Calculated properties

InPtMgCa in Cmc21 was studied in r2SCAN meta-GGA, where its width of hyperbolic range equals 0.00 eV and its mean interband ε2 from 800 to 2500 nm equals 37.